DFT results

compound, symmetry, case, functional, remark, result
GaN(0001) with Cl:Ga(top) = 3:4, -, "reaction Ga(CH3COO)* + Cl* + CH3COOH(g) → Ga(CH3COO)2* + HCl(g) at a top Ga atom (originally bonded to 3 N and 2 Cl), 1.05 nm² cell", r2SCAN+rVV10, not checked against measurements; a state may be metastable; the polar slab has an unscreened field, reaction energy of the ligand uptake step 3.06 eV
amorphous indium gallium oxide with an atomic In:Ga ratio of 2:1, -, "O atom (bonded to 2 In and 2 Ga; 3.00 Å from the defect) at an O vacancy holding one H (charge -1; as H on metal; the missing O was bonded to 2 In and 1 Ga; nearest metals Ga at 1.9 Å, In at 2.1 Å, In at 2.3 Å, In at 3.2 Å and Ga at 3.3 Å)", DFT (r2SCAN), "such values missed their lab check; a learned potential made the glass; metals trap two of the electrons, and in HSE06 such forms are almost never as stable as charge +1; the sign means little, as η is near 1", nuclear quadrupole coupling constant C_Q of ¹⁷O -4.51 MHz; asymmetry parameter of the nuclear quadrupole interaction 0.91
bixbyite In₂O₃, Ia3̄, "F on the O site complexed with an In vacancy, on the In site with 6 O neighbours at a mean 2.19 Å, net spin 2 μB at charge +2 and 1 μB at charge +1", DD-r2SCAN, the same atoms are lower as another defect; the host also self-traps holes; such values missed their lab check, "vertical emission energy for radiative hole capture at charge state +1 0.10 eV; vertical optical ionization energy, hole to the valence band, initial charge state +2 2.34 eV"
hexagonal AlTa₂C, P6₃/mmc, Mgᵢ diffusion, RPBE on r2SCAN geometries, not checked against measurements, migration energy in the (001) plane 0.48 eV; upper bound on the 3D migration barrier 8.38 eV; highest saddle-point energy along the Mg diffusion path relative to bulk Mg 3.42 eV
SiH₃Cl adsorbed on a silicon-terminated NbSi₂(101̄2) slab precovered with 5.2 iodine atoms per nm², -, 1.53 nm² cell, optB88-vdW//rev-vdW-DF2, the same calculation in rev-vdW-DF2 missed its lab check on clean surfaces; an adsorbed state may be short-lived; it binds differently on the clean surface, change in adsorption energy relative to the clean surface (positive = weaker binding) 0.28 eV
hydrogen-terminated Ge(001)-2×1 surface, -, "reaction GeH3SiH3(g) + H* → SiH3* + GeH4(g) (exchange with a surface group; the molecule's Si atom gives one of its own H atoms to the leaving group, and takes the surface's) at a surface Ge atom, 2.56 nm² cell", transition-state theory on r2SCAN+rVV10, not checked against measurements; a higher saddle may lie on the way; a lower path may exist, "log10 r (r in s⁻¹ per free site), from the gas phase at 1 Torr and 300 °C -15.9; log10 r (r in s⁻¹ per free site), from the gas phase at 1 Torr and 400 °C -13.0; log10 r (r in s⁻¹ per free site), from the gas phase at 1 Torr and 500 °C -10.9; log10 of the surface reaction rate constant in s⁻¹, starting from the adsorbed state, at 300 °C -7.6; log10 of the surface reaction rate constant in s⁻¹, starting from the adsorbed state, at 400 °C -4.4; log10 of the surface reaction rate constant in s⁻¹, starting from the adsorbed state, at 500 °C -2.1"
tetragonal ordered AlSb₀.₅As₀.₅, P4̄m2, "Zr on the Al site, an ordered alloy", r2SCAN+rVV10 with HSE06 band edges + a polaron self-interaction correction, such peaks were too low in GaN; this method missed its lab check on levels, "free-to-bound emission peak (radiative hole capture, initial q = 0) 0.84 eV"
amorphous Ta2O5 with 4.7 OH per nm², -, "etch step *Ta + *OH + HF(g) → *Ta-F + H2O(g) (HF turning OH into H2O), at a site with one Ta that starts bonded to O at 1.90, O at 1.90, O at 1.90, O at 2.04, O at 2.09 and O at 2.10 Å, 1.27 nm² cell", rev-vdW-DF2//r2SCAN+rVV10, "not checked against measurements; one patch of a glass that a learned potential made; the surface is metastable, as it has a lower form", "E_rxn (non-interacting products minus non-interacting reactants) 0.39 eV; energy of reaction for the most favourable site examined, with reactants and products at infinite separation -0.53 eV; ΔE (separated reactants → adsorbed products) -0.77 eV"
"monoclinic (P21/c) Hf0.5Zr0.5O2 with Al on 6.25% of the cation sites, Gd on 6.25% of the cation sites and compensating vacancies on 3.12% of the O sites", -, "stress-free, one quasi-random Hf14Zr14Al2Gd2O62 cell", DFT-LDA, not checked against measurements; a more distorted form of the stress-free monoclinic phase is lower, energy relative to the polar orthorhombic Pca2_1 phase -25.4 meV per formula unit
pristine (0001) facet of β-phase Si₃N₄, -, "C atom (bonded to H, 2 C and Ru; one of 6 alike) of intact adsorbed Ru(EtCp)2, coverage 0.67 per nm²", r2SCAN ΔSCF on r2SCAN+rVV10 geometries, "not checked against measurements; the surface is metastable, as it has a lower form; partly dissociated, with a bond stretched by over 18%", "core-level C 1s binding-energy shift (relative to C bonded to H, 2 C and Ru in gaseous Ru(EtCp)2, a mean over 6 such atoms) 0.38 eV; initial-state part of the C 1s shift (relative to C bonded to H, 2 C and Ru in gaseous Ru(EtCp)2, a mean over 6 such atoms) 1.75 eV; final-state (screening) part of the C 1s shift (relative to C bonded to H, 2 C and Ru in gaseous Ru(EtCp)2, a mean over 6 such atoms) -1.37 eV"
monoclinic HfO₂, P2₁/c, "W on the Hf site complexed with a H interstitial defect, charge -1, spin 1, about C1 symmetry, nucleus: O with 1 W at 2.01 Å and 2 Hf at 2.01 to 2.08 Å, 2.01 Å from the atom with the most spin", r2SCAN on HSE06 geometries, in a test radical the isotropic part was over 25% off the all-electron value, "isotropic part of the ¹⁷O hyperfine tensor -5.96 MHz; axial component of the ¹⁷O hyperfine tensor, (A∥ − A_iso)/2 2.55 MHz"
diamond (C), -, "Li interstitial defect, neutral, 1 unpaired electron, 1e20 defects/cm³", HSE06 (partly with r2SCAN force constants) + T-matrix and Boltzmann transport, "the same calculation in r2SCAN missed its lab check; leaves out scattering by the defect's spin or reorientation; from a small supercell, whose images affect the defect strongly", lattice thermal conductivity κL at 300 K for a boundary mean free path of 20 nm 66.4 W/(m K); lattice thermal conductivity κL at 300 K for a boundary mean free path of 100 nm 196 W/(m K); lattice thermal conductivity κL at 300 K for a boundary mean free path of 1000 nm 497 W/(m K)
alpha-NbO₂, I4₁/a, "C on the O site, on the 16f site with 3 Nb neighbours at a mean 2.04 Å", r2SCAN with HSE06 band edges, a lower state may be missing; a charge may not be stable; the carriers probably lie mostly on the host's atoms, ε(0/-) − Ev 0.98 eV; Ec − ε(0/-) 0.52 eV; ε(-/2-) − Ev 1.08 eV; Ec − ε(-/2-) 0.42 eV
hexagonal ZrB₂, P6/mmm, "vacancy-assisted Be migration, on Zr's site, paired with a vacancy of Zr", RPBE on r2SCAN geometries, the same calculation in r2SCAN missed its lab check; may not be converged with the cell's size; an upper bound, extrinsic diffusion activation energy (fixed vacancy concentration) 4.15 eV
the gas-phase protolysis SiHI2OCH3 + CH3OH → SiI2(OCH3)2 + H2, -, -, ωB97X-D3(BJ), -, "activation entropy at 298 K and 1 bar relative to the separated reactants on the singlet surface -171.8 J/(mol K); ΔZPE‡ (singlet, relative to separated reactants) -5.6 kJ/mol"
amorphous indium gallium oxide with an atomic In:Ga ratio of 1:2, -, "O atom (neighbours Ga at 1.86 Å (which has 4 O), Ga at 1.96 Å (5 O), Ga at 2.17 Å (5 O), In at 2.28 Å (7 O)), defect-free, quenched sample 1, 1 eV broadening, energy scale calibrated to ZnO's measured peak", LAK with a full core hole on r2SCAN geometries, not checked against measurements; a learned potential made the glass, cross section at the 1st of 4 maxima in the O K-edge NEXAFS spectrum 1.04 Mb; O K-edge XAS peak cross-section (peak 2 of 4) 0.99 Mb; absolute height of the 3rd of 4 oxygen K-edge absorption peaks 0.75 Mb; cross section at the 4th of 4 maxima in the O K-edge XANES 0.46 Mb
oxidation of the Si–Si bond in the silicon cluster model Si(SiH₃)F₂-SiH₃ by HO₂⁻ in aqueous solution, -, "6 further explicit waters, etchant at 1 mol/L, multistep oxidation", LC-ωPBE-D3(BJ)/SMD//B3LYP-D4, this method missed its lab check, "free energy of the pre-reaction complex with respect to the isolated reactants at 25 °C 13.9 kJ/mol; relative free energy ΔG of the adduct IM1 at 25 °C (separated reactants taken as zero) 11.1 kJ/mol; ΔG of TS2 vs. separated reactants (H transfer, 25 °C) 15.7 kJ/mol; Gibbs free energy of the second intermediate (adduct) relative to the separated reactants at 25 °C -32.2 kJ/mol; Gibbs energy of the third transition state relative to the separated reactants (Si-O forming, Si-Si breaking, O-O breaking and H transfer, 25 °C) 15.9 kJ/mol; ΔG of the product complex vs. separated reactants (25 °C) -583.7 kJ/mol"
reaction Al(EtCp)(CH3)2* → Al(CH3)2* + (EtCp)* on Al/Co-terminated CoAl(110), -, -, harmonic transition-state theory on RPBE//rev-vdW-DF2, "an adsorbate's ring lies on the surface, and has nearly left its metal; may include the slab's own magnetism; only an estimate, as no saddle converged", lg(k_fwd/s⁻¹) at 200 °C 13.0; lg(k_fwd/s⁻¹) at 300 °C 13.1; lg(k_fwd/s⁻¹) at 400 °C 13.1
2H-phase MoS₂ (P63/mmc) with 2% Zr-for-Mo substitution (dopant concentration 3.7×10²⁰ cm⁻³), -, "bulk layered crystal, periodic array of neutral dopants, at the undoped r2SCAN+rVV10 lattice", r2SCAN+rVV10, not checked against measurements, mean linear strain ε_lin if the fixed-cell constraint were released 0.021 %; stress-free strain along c -0.648 %; fractional change in lattice spacing normal to c if the supercell were relaxed 0.355 %; relative change in lattice parameter per unit dopant concentration 0.56 Å^3; calculated bandgap variation arising from impurity-induced lattice strain alone -0.041 eV
the gas-phase ligand exchange Ir(hfac)(CO)2 + SiH2Cl2 → IrCl(CO)2 + SiH2ClOC(CF3)(CHC(CF3)(O)), -, hfac: hexafluoroacetylacetonate, transition-state theory with Eckart tunneling on ωB97M-V//ωB97X-D3(BJ), not checked against measurements, log10 of the high-pressure-limit rate constant (cm³ molecule⁻¹ s⁻¹) at 100 °C -28.6; log10 of the high-pressure-limit rate constant (cm³ molecule⁻¹ s⁻¹) at 200 °C -25.9; log10 of the high-pressure-limit rate constant (cm³ molecule⁻¹ s⁻¹) at 300 °C -24.1; log10 of the high-pressure-limit rate constant (cm³ molecule⁻¹ s⁻¹) at 400 °C -22.8
a-In–Ga–Zn–O with cation ratio In:Ga:Zn = 2:1:3, -, "O atom (bonded to 2 In and 1 Ga at 1.90 to 2.10 Å), defect-free, quenched sample 6", DFT (r2SCAN), such values missed their lab check; a learned potential made the glass, nuclear quadrupole coupling constant C_Q of ¹⁷O 5.18 MHz; asymmetry parameter of the nuclear quadrupole interaction 0.71
otherwise clean mixed-dimer InP(001)-(2×4) surface, -, "reaction C(CH3)3* → H* + CH2C(CH3)2(g) (β-hydride elimination; the group's β H atom goes to a surface P atom that is bonded to its site) at the two atoms of one dimer (In-C(CH3)3 and bare P), 2.77 nm² cell", transition-state theory on rev-vdW-DF2//r2SCAN+rVV10, not checked against measurements, "log₁₀ of the first-order rate constant for barrier crossing at 400 °C, in s⁻¹ 5.1; log₁₀ of the first-order rate constant for barrier crossing at 550 °C, in s⁻¹ 6.5; log₁₀ of the first-order rate constant for barrier crossing at 700 °C, in s⁻¹ 7.6"
"interstitial H near the HfO₂/GaAs(001) interface, the GaAs being Ga-terminated", -, "2.5 Å into the GaAs from interface 2, the lower cation-terminated (001) face of GaAs against HfO2, bonded to 1 As at charge +1, bonded to 1 Ga at charge -1", DFT (r2SCAN), one site in one model; the same calculation in HSE06 missed its lab check, (+1/-1) charge transition level above the VBM of GaAs 0.49 eV
the gas-phase ligand exchange MoH(O)2Br + BH3 → MoH2(O)2 + BH2Br, -, -, ωB97X-D3(BJ), -, length of the reacting Mo–Br bond in the first reactant 2.39 angstrom; BO_Mayer(Mo–Br) of the reacting bond in reactant 1 1.03; q_Hirshfeld(Mo) in the first reactant 0.83 e; length of the reacting B–H bond in the second reactant 1.20 angstrom; Mayer bond index for the B-H bond that reacts in the second reactant 0.98; Hirshfeld charge on B in the second reactant 0.18 e
alpha-GeSe, Pnma, "Ba on Ge's site, with the pure elements as reservoirs", r2SCAN+rVV10 with HSE06 band edges, not checked against measurements, formation energy (EF = Eg/2) -3.84 eV; most stable charge state with the Fermi level at midgap 0.00 e
α-cristobalite SiO₂(101) with a single-silanol density of 4.9 nm⁻², -, "band of the bend of OH bonded to Si (one mode per cell) at the reacting site after the step O-SiMe3* + InMe3 → O-InMe2* + SiMe4 (earlier: SiMe3(NMe2) binds at O-H and loses NMe2 as HNMe2), 1.6 nm² cell", DFT (PBEsol), such values missed their lab check in r2SCAN+rVV10; another conformer than in r2SCAN+rVV10; the product may have lower forms, harmonic vibrational wavenumber ν̃ 1099 cm-1
"Ge–O bond cleavage in GeF₃-OSiH₃, a cluster model of oxidized SiGe, via acidic hydrolysis with H₃O⁺ in aqueous solution", -, "3 further explicit waters, etchant at 1 mol/L, associative path", ωB97M-V/C-PCM//B3LYP-D4, "this method missed its lab check; in ωB97M-V/SMD it lies below a neighboring minimum, so is no barrier from that side", ΔG(isolated reactants → H-transfer TS4) at 25 °C 6.0 kJ/mol
cubic Pt, Fm3̄m, phosphorus on a platinum site at a coherent twin boundary (CTB) on (111), RPBE on r2SCAN geometries, not checked against measurements; a lower structure may be missing, segregation energy at the site closest to the fault plane (negative = bound) -0.271 eV
one Sn atom replacing an Si atom in the topmost plane of the C54-TiSi₂(131) surface terminated by both Si and Ti, -, axes a < b < c, rev-vdW-DF2, -, Δz of Sn from the topmost clean-surface atoms (positive outward) 0.63 angstrom; deviation of the tin atom from the regular lattice position 0.65 angstrom; nearest Sn–Ti separation 2.76 angstrom; nearest Sn–Si separation 2.79 angstrom; Bader net atomic charge Q(Sn) -0.33 e; max. host atom displacement 0.14 angstrom
Al_Si near the Si₃N₄/Al₀.₂₅Ga₀.₇₅N polar-face interfaces, -, "2.6 Å into the amorphous Si3N4 from interface 1, the metal face, (0001), of Al0.25Ga0.75N against Si3N4, at a site bonded to 4 N", hybrid DFT (HSE06), one site in one model; a metastable level; involves a charge at which the stack's own anions bond to each other; the defect moves or rebonds away from this site; not converged with the cell's size; this method missed its lab check; includes rebonding, ΔQ (+1/0) 8.6 amu^½ Å
4-layer GaSe with AbbA CaaC AccA CaaC stacking, -, "sites lettered from the bottom, anions in capitals", r2SCAN+rVV10, -, lattice parameter fixed to that of the isolated monolayer 3.751 angstrom
atomic hydrogen at the coherent boundary between (111)-oriented Cu and two-layer h-BN, -, "most stable site, one solute atom per 0.66 nm², matched at 1:1 surface cells, rotated by 0°, BN strained by 0.7% and 0.7%", r2SCAN+rVV10, "an idealized interface, with no sites tried inside the BN", solute-to-nearest-Cu distance for the H solute 1.69 angstrom; Bader charge of solute H -0.31 e; Hirshfeld-projected local moment on the H impurity atom 0.00 μ_B; H solute Voronoi volume 9.6 Å^3